DFT results

| compound | space group | system | theory | mean relative phonon linewidth at 600 K (BTE, r2SCAN+U) [%] | wave-like tunneling fraction of the lattice thermal conductivity at 600 K from the Boltzmann transport equation with r2SCAN+U [%] |
|---|---|---|---|---|---|
| BaCr₃(P₂O₇)₂ | P2₁/c, No. 14 | temperature: 600 | Boltzmann equation in r2SCAN+U | 6.14 | 60.34 |